{"compound": "La3Ga3Al8", "space_group": "No. 71", "method": "r2SCAN", "D(E) averaged from about 0.4 eV below to about 0.4 eV above EF [states/eV per atom]": 0.323}
{"compound": "SrRh4Si3", "space_group": "No. 123", "system": "neutral Si-on-Rh antisite defect, 32-atom supercell", "method": "mBEEF", "D(E) averaged from about 0.4 eV below to about 0.4 eV above EF [states/eV per atom]": 0.352}
{"compound": "hexagonal NbB2", "method": "AM05", "D(E) averaged from about 0.4 eV below to about 0.4 eV above EF [states/eV per atom]": 0.330}
{"compound": "Ru2PtNiAl4", "space_group": "No. 99", "method": "r2SCAN+rVV10", "D(E) averaged from about 0.4 eV below to about 0.4 eV above EF [states/eV per atom]": 0.397}
{"compound": "ZrNbV4Ir2", "space_group": "No. 6", "method": "LDA", "D(E) averaged from about 0.4 eV below to about 0.4 eV above EF [states/eV per atom]": 0.881}
{"compound": "Ti3C2O", "space_group": "No. 12", "method": "r2SCAN+D3(BJ)", "D(E) averaged from about 0.4 eV below to about 0.4 eV above EF [states/eV per atom]": 0.324}
{"compound": "HfMoAs", "space_group": "No. 157", "system": "neutral H at an interstitial site, 27-atom supercell", "method": "PBEsol", "D(E) averaged from about 0.4 eV below to about 0.4 eV above EF [states/eV per atom]": 0.351}
{"compound": "ZrNb5N6", "space_group": "P-6m2", "system": "neutral Nb vacancy (site 3 of 3), 48-atom cell", "method": "r2SCAN", "D(E) averaged from about 0.4 eV below to about 0.4 eV above EF [states/eV per atom]": 0.278}